Q: What does r2SCAN+rVV10 give for monoclinic (P21/c) ZrO2 with Ba on 3.12% of the cation sites and compensating vacancies on 1.56% of the O sites (clamped to the polar phase's (001) plane at +2% biaxial strain, in its own lowest orientation, one quasi-random Zr31BaO63 cell)?
A: The theoretical density is 5.806 g/cm^3 and the effective frequency of the polar phonons is 341 cm⁻¹.

Q: What does rev-vdW-DF2 give for Br(ads) on Mo(110) predosed with Br to 6.2 atoms per nm² (periodic surface cell of 1.12 square nanometres)?
A: The d(Br_ads–Mo_surf), shortest is 2.60 Å.

Q: What does r2SCAN+rVV10 give for a full inhibitor layer of isopropanol (bound by iPrOH → C3H7O* + ½ H2) on pristine TiN(100) (in-plane cell area 1.78 nm², areal density of 5.0 molecules/nm²) (remark: its electronic state is in doubt)?
A: The largest pinhole diameter after desorption of the least strongly bound molecule is 2.5 Å, the van der Waals surface coverage is 0.98, the diameter of the largest pinhole in the layer is 0.6 Å and the mean thickness of the molecular layer, from the surface to each molecule's top atom is 5.1 Å.

Q: What does BEEF-vdW on rescaled rev-vdW-DF2 geometries give for the Ni_Al defect 4.3 Å beneath the Al/Rh-terminated (110) surface of RhAl (remark: the same calculation in rev-vdW-DF2 missed its lab check on pure metals)?
A: The Ni-for-Al replacement energy (reference states: ferromagnetic solid for Ni, elemental solid for Al) is 2.08 eV.

Task: estimate the HSE06 hybrid DFT result for Mn on Si's site in diamond cubic Si (space group Fd-3m) (in its lowest form at each charge).
Answer: hydrostatic strain-induced shift in formation energy for charge state q = 0 at ΔV/V = -1.5% 50 meV, hydrostatic strain-induced shift in formation energy for charge state q = 0 at ΔV/V = +1.5% -52 meV, ΔEf at -2% biaxial strain in the (001) plane, lowest-energy defect orientation, q = 0 -148 meV, ΔEf at +2% biaxial strain in the (001) plane, lowest-energy defect orientation, q = 0 -196 meV and change in defect formation energy at -1% strain under uniaxial stress along [110] for charge state 0, most favorable orientation -28 meV

Task: estimate the RPBE-D3//r2SCAN+rVV10 result for SiHCl3 adsorbed on H-terminated Ge(100)-(2×1) with one H per dimer atom (molecular adsorption, coverage 0.78 nm⁻²) (remark: not checked against measurements).
Answer: adsorption energy E_ads (negative = exothermic) -0.29 eV

Task: estimate the r2SCAN meta-GGA result for cubic Al(210) surface (space group Fm-3m, no. 225) (slab thickness 16.1 Å, relaxed 1×1 surface cell, interlayer spacing at the cut 0.89 Å, Al at a depth of 0.69 Å from the outermost atom).
Answer: out-of-plane displacement Δz from the bulk site (positive outward) 0.10 Å, in-plane displacement from the bulk position 0.03 Å, Bader charge 0.16 e and nearest-neighbor Al-Al distance 2.755 Å

Q: What does r2SCAN meta-GGA give for an O atom (bonded to 1 Ga and 3 Zn; to 1 Ga and 2 Zn without the defect; 2.50 Å from the defect) at interstitial H (charge -1; as H on metal; nearest metals In at 1.9 Å, Zn at 2.1 Å, Ga at 2.1 Å, Zn at 2.3 Å and In at 3.1 Å) in amorphous InGaZnO4 (remark: such values missed their lab check; a learned potential made the glass; usually not the lowest form at this charge)?
A: The ¹⁷O quadrupolar coupling constant C_Q is 3.84 MHz and the EFG asymmetry parameter η is 0.56.

Q: What does r2SCAN meta-GGA give for V_O defect in the interface region of a-Al2O3 on a-SiO2 (a-SiO2 side, 3.1 Å from interface 1, site with 2 Si nearest neighbors) (remark: one site in one model; shallow levels aren't counted; includes a wider rearrangement of the stack)?
A: The most stable defect charge state with the Fermi energy at the amorphous Al2O3 valence-band edge is 2 e and the q(EF = E_CBM), a-Al2O3 is 0.00 e.

Q: What does transition-state theory on r2SCAN+rVV10 give for tetrakis(dimethylamido)hafnium adsorbed on a full inhibitor layer of ethanol (bound by EtOH + OH* → C2H5O* + H2O; 4.1 per nm²) on amorphous TiO2 with 4.1 OH per nm² (1.46 nm² cell) (remark: not checked against measurements; one patch of a glass that a learned potential made; with estimated vibrations)?
A: The Arrhenius activation energy of molecular desorption at 250 °C is 1.62 eV, the log10(ν_des / s⁻¹) for desorption of the intact molecule at 250 °C is 23.0, the decadic logarithm of the molecular desorption rate constant in s⁻¹ at 150 °C is 3.6, the decadic logarithm of the molecular desorption rate constant in s⁻¹ at 250 °C is 7.3 and the decadic logarithm of the molecular desorption rate constant in s⁻¹ at 350 °C is 9.8.

Task: estimate the PBEsol on HSE06 geometries result for the F_O–As_Si center in alpha-quartz SiO2 (charge -1, spin 1/2, about C1 symmetry, nucleus: O with 2 Si at 1.61 Å, 3.53 Å from the atom with the most spin) (remark: this charge is never the stable one).
Answer: isotropic ¹⁷O hyperfine constant A_iso -6.42 MHz, anisotropic ¹⁷O hyperfine coupling constant b (A∥ = a + 2b) -1.25 MHz, CQ(¹⁷O) -5.30 MHz and local spin population from Voronoi analysis 0.018 electrons

Q: What does r2SCAN meta-GGA give for the N_O–Li_Zn center in ZnO (charge -1, C3v symmetry, local vibrational mode: the highest of 4, 2-fold degenerate) (remark: its lab check passed, but had no case like this)?
A: The harmonic wavenumber shift Δν for ¹⁵N-for-¹⁴N substitution at the defect's nitrogen atom is -17.0 cm⁻¹.

Task: estimate the GGA-PBEsol result for the Al vacancy on Al/Y-terminated D019 Al3Y(0001) (unreconstructed surface) (remark: not checked against measurements; this ideal face wouldn't be stable in equilibrium).
Answer: effective formation energy with chemical potentials set by the stoichiometric bulk crystal at 300 °C 0.56 eV

Q: What does r2SCAN meta-GGA give for Sb_C in diamond (C)?
A: The N_unpaired (q = +1) is 0.0, the N_unpaired (q = 0) is 1 and the local magnetic moment on the Sb atom in charge state 0, within its PAW sphere is 0.04 Bohr magnetons.

Task: estimate the r2SCAN+rVV10 result for a Zr atom (bonded to 4 N, and to O and Ru of the surface) of intact adsorbed Zr(NMe2)4 on Ru(0001)-(2×2) with 0.25 ML of O in hcp sites (coverage = 0.99/nm2).
Answer: minimum Zr–N bond length 2.06 Å, length of the longest zirconium–nitrogen bond 2.42 Å, bond length between adsorbate Zr and surface O 2.22 Å, bond length between adsorbate Zr and surface Ru 2.83 Å and height above the topmost non-hydrogen atom of the adsorbate-free surface 1.6 Å

Q: What does PBEsol ΔSCF on r2SCAN+rVV10 geometries give for a Ga atom (in C2H6Ga; bonded to 2 C, and to F of the surface) of reacted GaMe3 (split into C2H6Ga (on F) and CH3 (on Al)) on F-terminated amorphous Al2O3 (7.2 F nm⁻²) (coverage = 0.90/nm2) (remark: its lab check passed, but had no case like this; one small patch, and a learned potential made the glass; the surface is metastable, as it has a lower form; its calibration, in a metal, may not carry over; other products may be lower)?
A: The Ga 2p3/2 binding energy (referenced to the vacuum level of the adsorbate-free surface, calibrated to one measured line) is 1125.31 eV.